cubic platinum dialuminide (PtAl2) (space group #225) (fluorite-type structure, under a constant hydrostatic pressure of 4 GPa, in tension along [100], other stresses relaxed, stress and strain counted from the hydrostatic state) was studied in r²SCAN (remark: past the first instability in r2SCAN), where its transverse strain (perpendicular to the load and to [010], at 55% tensile strain) equals -13.2 %, its transverse strain (perpendicular to the load and to [010], at 57.5% tensile strain) equals -13.5 %, its transverse strain (perpendicular to the load and to [010], at 60% tensile strain) equals -13.8 % and its transverse strain (perpendicular to the load and to [010], at 62.5% tensile strain) equals -14.1 %.
Within r²SCAN, an ordered alloy formed by replacing 1 out of every 16 Mo atoms with Bi in molybdenum (Mo) (space group #229) (neutral Mo15Bi cell of symmetry Pm-3m, in tension along [100], other stresses relaxed) is found to have a transverse strain (perpendicular to the load and to [010], at 13.5% tensile strain) of -4.1 %, a transverse strain (perpendicular to the load and to [010], at 15% tensile strain) of -4.7 % and a transverse strain (perpendicular to the load and to [010], at 17.5% tensile strain) of -5.6 %.
monoclinic zirconia (ZrO2) (space group #14) (baddeleyite structure, axes a < b < c, β = 99°, in tension along [001], other stresses relaxed) was studied in r²SCAN (remark: past the peak, where the crystal may have given way), where its transverse strain (perpendicular to the load and to [010], at 8.4% tensile strain) equals -0.5 %.
Within r²SCAN, tetragonal tantalum trialuminide (TaAl3) (space group #139) (D022 structure, in compression along [001], other stresses relaxed) is found to have a transverse strain (perpendicular to the load and to [100], at 12% compressive strain) of 3.5 %, a transverse strain (perpendicular to the load and to [100], at 14% compressive strain) of 4.7 %, a transverse strain (perpendicular to the load and to [100], at 15% compressive strain) of 5.4 % and a transverse strain (perpendicular to the load and to [100], at 16% compressive strain) of 6.2 %.
Within r²SCAN, SiC (space group F-43m) (under a constant hydrostatic tension of 2 GPa, in tension along [100], other stresses relaxed, stress and strain counted from the hydrostatic state) is found to have a transverse strain (along [010], at 30% tensile strain) of -1.2 %, a transverse strain (along [010], at 32.5% tensile strain) of -0.9 %, a transverse strain (along [010], at 35% tensile strain) of -0.8 %, a transverse strain (along [010], at 37.5% tensile strain) of -0.6 % and a transverse strain (along [010], at 40% tensile strain) of -0.7 %.
An ordered alloy with P on 1 of 16 Ge sites in Ge (space group Fd-3m) (neutral Ge15P cell of symmetry R3m, in tension along [111], other stresses relaxed) was studied in r²SCAN, where its transverse strain (perpendicular to the load and to [1-10], at 15% tensile strain) equals -1.9 %, its transverse strain (perpendicular to the load and to [1-10], at 17.5% tensile strain) equals -2.1 % and its transverse strain (perpendicular to the load and to [1-10], at 20% tensile strain) equals -2.2 %.
ZrN (space group Fm-3m) (in tension along [221], other stresses relaxed) was studied in r²SCAN, where its transverse strain (perpendicular to the load and to [1-10], at 30% tensile strain) equals -5.7 %, its transverse strain (perpendicular to the load and to [1-10], at 32.5% tensile strain) equals -6.0 %, its transverse strain (perpendicular to the load and to [1-10], at 35% tensile strain) equals -6.3 % and its transverse strain (perpendicular to the load and to [1-10], at 37.5% tensile strain) equals -6.5 %.
hexagonal zirconium diboride (ZrB2) (space group #191) (AlB2-type structure, in tension along [0001], other stresses relaxed) was studied in r²SCAN, where its transverse strain (along [2-1-10], at 15% tensile strain) equals -2.2 %, its transverse strain (along [2-1-10], at 17.5% tensile strain) equals -2.4 %, its transverse strain (along [2-1-10], at 20% tensile strain) equals -2.6 %, its transverse strain (along [2-1-10], at 22.5% tensile strain) equals -2.8 %, its transverse strain (along [2-1-10], at 25% tensile strain) equals -3.0 % and its transverse strain (along [2-1-10], at 27.5% tensile strain) equals -3.2 %.
V (space group Im-3m) (in tension along [100], other stresses relaxed) was studied in r²SCAN, where its transverse strain (along [010], at 1% tensile strain) equals -0.4 %, its transverse strain (along [010], at 2.5% tensile strain) equals -0.9 % and its transverse strain (along [010], at 5% tensile strain) equals -1.6 %.
tetragonal titanium dioxide (TiO2) (space group #141) (anatase structure, in tension along [100], other stresses relaxed) was studied in r²SCAN (remark: past the first instability in r2SCAN), where its transverse strain (perpendicular to the load and to [010], at 5% tensile strain) equals -2.1 %, its transverse strain (perpendicular to the load and to [010], at 7.5% tensile strain) equals -2.6 %, its transverse strain (perpendicular to the load and to [010], at 10% tensile strain) equals -3.0 %, its transverse strain (perpendicular to the load and to [010], at 12.5% tensile strain) equals -3.1 %, its transverse strain (perpendicular to the load and to [010], at 15% tensile strain) equals -3.2 % and its transverse strain (perpendicular to the load and to [010], at 17.5% tensile strain) equals -3.2 %.
hexagonal cadmium sulfide (CdS) (space group #186) (wurtzite structure, in tension along [2-1-10], other stresses relaxed) was studied in r²SCAN, where its transverse strain (perpendicular to the load and to [0001], at 1% tensile strain) equals -0.5 %, its transverse strain (perpendicular to the load and to [0001], at 2.5% tensile strain) equals -1.2 %, its transverse strain (perpendicular to the load and to [0001], at 5% tensile strain) equals -2.5 %, its transverse strain (perpendicular to the load and to [0001], at 7.5% tensile strain) equals -4.0 %, its transverse strain (perpendicular to the load and to [0001], at 10% tensile strain) equals -5.5 % and its transverse strain (perpendicular to the load and to [0001], at 12.5% tensile strain) equals -7.1 %.
Within r²SCAN, VAl3 (space group I4/mmm) (D022 structure, in tension along [100], other stresses relaxed) (remark: run without spin, though a magnetic state lies lower at the highest stress; past the first instability in r2SCAN) is found to have a transverse strain (perpendicular to the load and to [010], at 13.8% tensile strain) of 0.6 %, a transverse strain (perpendicular to the load and to [010], at 15% tensile strain) of 1.0 %, a transverse strain (perpendicular to the load and to [010], at 15.6% tensile strain) of 1.3 %, a transverse strain (perpendicular to the load and to [010], at 16.2% tensile strain) of 2.2 % and a transverse strain (perpendicular to the load and to [010], at 17.5% tensile strain) of 7.2 %.
cubic silver (Ag) (space group #225) (in tension along [100], other stresses relaxed) was studied in r²SCAN (remark: past the first instability in r2SCAN), where its transverse strain (along [010], at 27.5% tensile strain) equals -6.1 %, its transverse strain (along [010], at 30% tensile strain) equals -6.2 %, its transverse strain (along [010], at 32.5% tensile strain) equals -6.4 %, its transverse strain (along [010], at 35% tensile strain) equals -6.6 %, its transverse strain (along [010], at 37.5% tensile strain) equals -6.7 % and its transverse strain (along [010], at 40% tensile strain) equals -6.8 %.
cubic palladium (Pd) (space group #225) (in tension along [100], other stresses relaxed) was studied in r²SCAN (remark: a lower, probably false magnetic state was set aside; past the first instability in r2SCAN), where its transverse strain (along [010], at 7.5% tensile strain) equals -2.8 %, its transverse strain (along [010], at 10% tensile strain) equals -3.5 %, its transverse strain (along [010], at 12.5% tensile strain) equals -4.1 %, its transverse strain (along [010], at 15% tensile strain) equals -4.6 %, its transverse strain (along [010], at 17.5% tensile strain) equals -5.0 % and its transverse strain (along [010], at 20% tensile strain) equals -5.3 %.
Within r²SCAN, orthorhombic titanium disilicide (TiSi2) (space group #70) (C54 structure, axes b < a < c, in compression along [100], other stresses relaxed) (remark: past the first instability in r2SCAN) is found to have a transverse strain (along [010], at 12% compressive strain) of 0.9 %, a transverse strain (along [010], at 14% compressive strain) of 1.3 %, a transverse strain (along [010], at 14.8% compressive strain) of 1.6 % and a transverse strain (along [010], at 15% compressive strain) of 1.6 %.
trigonal zirconium disulfide (ZrS2) (space group #164) (1T polytype, in tension along [0001], other stresses relaxed) was studied in r2SCAN+rVV10, where its transverse strain (along [2-1-10], at 1% tensile strain) equals 0.0 %, its transverse strain (along [2-1-10], at 2.5% tensile strain) equals -0.1 %, its transverse strain (along [2-1-10], at 5% tensile strain) equals -0.1 %, its transverse strain (along [2-1-10], at 7.5% tensile strain) equals -0.2 %, its transverse strain (along [2-1-10], at 8.8% tensile strain) equals -0.2 % and its transverse strain (along [2-1-10], at 10% tensile strain) equals -0.2 %.
Within r²SCAN, hexagonal hafnium diboride (HfB2) (space group #191) (AlB2-type structure, in tension along [0001], other stresses relaxed) is found to have a transverse strain (along [2-1-10], at 30% tensile strain) of -3.0 %, a transverse strain (along [2-1-10], at 32.5% tensile strain) of -3.1 %, a transverse strain (along [2-1-10], at 35% tensile strain) of -3.2 %, a transverse strain (along [2-1-10], at 37.5% tensile strain) of -3.3 % and a transverse strain (along [2-1-10], at 40% tensile strain) of -3.4 %.
Within r²SCAN, cubic nickel disilicide (NiSi2) (space group #225) (fluorite-type structure, in tension along [111], other stresses relaxed) (remark: past the first instability in r2SCAN) is found to have a transverse strain (along [1-10], at 27.5% tensile strain) of -5.7 %, a transverse strain (along [1-10], at 30% tensile strain) of -6.3 % and a transverse strain (along [1-10], at 32.5% tensile strain) of -7.2 %.
Within r²SCAN, cubic barium zirconate (BaZrO3) (space group #221) (cubic perovskite structure, in tension along [100], other stresses relaxed) is found to have a transverse strain (perpendicular to the load and to [010], at 1% tensile strain) of -0.2 % and a transverse strain (perpendicular to the load and to [010], at 2.5% tensile strain) of -0.5 %.
hexagonal hafnium (Hf) (space group #194) (in tension along [10-10], other stresses relaxed) was studied in r²SCAN, where its transverse strain (perpendicular to the load and to [-12-10], at 1% tensile strain) equals -0.3 %, its transverse strain (perpendicular to the load and to [-12-10], at 2.5% tensile strain) equals -0.6 % and its transverse strain (perpendicular to the load and to [-12-10], at 5% tensile strain) equals -1.4 %.
Within r²SCAN, CoAl (space group Pm-3m) (under a constant hydrostatic pressure of 4 GPa, in tension along [100], other stresses relaxed, stress and strain counted from the hydrostatic state) (remark: run without spin, though a magnetic state lies lower at the highest stress; past the first instability in r2SCAN) is found to have a transverse strain (perpendicular to the load and to [010], at 27.5% tensile strain) of -7.7 %, a transverse strain (perpendicular to the load and to [010], at 30% tensile strain) of -8.3 %, a transverse strain (perpendicular to the load and to [010], at 32.5% tensile strain) of -8.7 %, a transverse strain (perpendicular to the load and to [010], at 35% tensile strain) of -9.1 %, a transverse strain (perpendicular to the load and to [010], at 37.5% tensile strain) of -9.5 % and a transverse strain (perpendicular to the load and to [010], at 40% tensile strain) of -9.8 %.
RhAl (space group Pm-3m) (in tension along [111], other stresses relaxed) was studied in r²SCAN, where its transverse strain (perpendicular to the load and to [1-10], at 1% tensile strain) equals -0.3 %, its transverse strain (perpendicular to the load and to [1-10], at 2.5% tensile strain) equals -0.6 %, its transverse strain (perpendicular to the load and to [1-10], at 5% tensile strain) equals -1.3 %, its transverse strain (perpendicular to the load and to [1-10], at 7.5% tensile strain) equals -1.9 %, its transverse strain (perpendicular to the load and to [1-10], at 10% tensile strain) equals -2.5 % and its transverse strain (perpendicular to the load and to [1-10], at 12.5% tensile strain) equals -3.1 %.
Within r²SCAN, hexagonal osmium (Os) (space group #194) (in tension along [10-10], other stresses relaxed) (remark: past the first instability in r2SCAN) is found to have a transverse strain (perpendicular to the load and to [-12-10], at 15% tensile strain) of -3.8 %, a transverse strain (perpendicular to the load and to [-12-10], at 17.5% tensile strain) of -4.8 % and a transverse strain (perpendicular to the load and to [-12-10], at 20% tensile strain) of -5.8 %.
Within r²SCAN, RuSi (space group Pm-3m) (in tension along [221], other stresses relaxed) is found to have a transverse strain (along [1-10], at 1% tensile strain) of -0.5 %, a transverse strain (along [1-10], at 2.5% tensile strain) of -1.1 % and a transverse strain (along [1-10], at 5% tensile strain) of -2.0 %.